Computed values

We ran DFT (r2SCAN) on the H interstitial in 3C-carborundum (total magnetic moment 1 μB for q = 0 and 0 μB for q = -1, metastable configuration at q = 0) (remark: one charge is never the lowest (negative U); this method missed its lab check) and found that its acceptor level (−/0) above E$_v$ is 0.66 eV and its acceptor level (−/0) below E$_c$ is 1.07 eV.